Computed values

DD-r²SCANH run on ScNaS₂ [R-3m], +3% strain along [11-20], no Poisson relaxation finished: calculated smallest direct gap = 3.902 eV
PBEsol run on Pt3Te2 [R32], -0.75% biaxial strain in the (11-20) plane finished: volume = 20.6 Å³/atom